{"compound": "orthorhombic YGe₃", "space_group": "#63", "method": "r2SCAN", "magnetic moment [μB per atom]": 0.0}
{"compound": "YMgAlSiO6", "space_group": "Ibca", "method": "r2SCAN", "volume [Å³ per atom]": 11}
{"compound": "hexagonal polycarbon monofluoride (CF)", "space_group": "#186", "method": "r2SCAN+rVV10", "splitting between the lowest and next conduction bands at the conduction band minimum [eV]": 0.73, "minimum energy spacing between the highest and second-highest valence bands near the band edge [eV]": 0.00, "minimum eigenvalue of the hole effective-mass tensor [m₀]": 0.72, "hole effective mass in the heaviest direction [m₀]": 41.93, "energy separation between the VBM and the opposite-spin valence band edge [eV]": 0.00, "vertical energy spacing from the valence band edge to the next band below [eV]": 0.00}
{"compound": "monoclinic AgIrS₂", "space_group": "#11", "method": "r2SCANh", "volume [Å³ per atom]": 20}
{"compound": "orthorhombic Pd₁₉Tl₅", "space_group": "#25", "method": "RPBE", "remark": "−1.16 eV on another face", "H adsorption energy minus OH adsorption energy (RPBE) [eV]": -0.90}
{"compound": "monoclinic PbSbF₇", "space_group": "#4", "method": "r2SCAN", "magnetic moment [μB per atom]": 0.0}
{"compound": "LaReBeB3", "space_group": "Pbam", "system": "(041) surface", "method": "r2SCAN", "electron work function [eV]": 3.6}
{"compound": "Cu13O12(O2)", "space_group": "P-1", "system": "(001) surface", "method": "r2SCAN+U+rVV10", "surface energy γ [J m⁻²]": 0.5}
{"compound": "NaLaTi2O6", "space_group": "Pmc21", "system": "(100) surface", "method": "r2SCAN", "VBM depth below vacuum [eV]": 5.7}
{"compound": "hexagonal CdIn₂N₂", "space_group": "#194", "system": "(0001) surface plane", "method": "r2SCAN", "surface energy γ [J m⁻²]": 1.3}
{"compound": "Ti2RuAl", "space_group": "Pmma", "system": "(101) surface", "method": "PBEsol", "electron work function [eV]": 4.0}
{"compound": "Ga2Se5", "space_group": "C2/m", "method": "HSE06", "computed direct band gap [eV]": 2.13, "computed band-gap energy (incl. SOC) [eV]": 1.72}
{"compound": "rhombohedral Sr₃Al(BO₃)₃", "space_group": "#148", "method": "DD-r2SCANH with spin-orbit coupling", "excess of the smallest direct bandgap over the fundamental bandgap at the DD-r2SCANH level [eV]": 0.12}
{"compound": "triclinic AgGa₅Se₈", "space_group": "#1", "method": "r2SCAN+rVV10", "volume [Å³ per atom]": 24}
{"compound": "cubic Nd₂Pt₂O₇", "space_group": "#227", "method": "r2SCAN", "remark": "4f levels left out", "computed bandgap [eV]": 1.4}
{"compound": "tetragonal KSr₅Ni₈Zn₄Ge₇As₅", "space_group": "#99", "method": "r2SCAN", "volume [Å³ per atom]": 19}
{"compound": "rhombohedral AuTi₂(PO₄)₃", "space_group": "#167", "method": "HSE06", "computed bandgap [eV]": 3.3}
{"compound": "La2IrSi3", "space_group": "Fmmm", "method": "r2SCAN+rVV10", "volume [Å³ per atom]": 22}
{"compound": "Ba6SrCuSn8O24", "space_group": "Amm2", "method": "r2SCANh", "remark": "the magnetic order is undecided", "site magnetic moment (max.) [Bohr magnetons]": 0.68, "saturation magnetic polarisation Js [T]": 0.02, "energy gain of the FM state over the most stable alternative spin configuration [meV per magnetic atom]": 0.0}
{"compound": "anti-K2NiF4-type Sr₄Sb₂O", "method": "r2SCAN", "magnetic moment [μB per atom]": 0.0}
{"compound": "triclinic Ge₇Si₉", "space_group": "#1", "method": "r2SCAN", "bulk elastic modulus [GPa]": 86}
{"compound": "BaZn(PO4)F", "space_group": "P1", "method": "r2SCAN", "volume [Å³ per atom]": 14}
{"compound": "rhombohedral Li₂Ti₃N₄", "space_group": "#166", "method": "r2SCAN", "volume [Å³ per atom]": 9}
{"compound": "tetragonal TlAgMgCdSe₄", "space_group": "#112", "system": "(102) surface plane", "method": "r2SCAN", "surface energy γ [J m⁻²]": 0.4}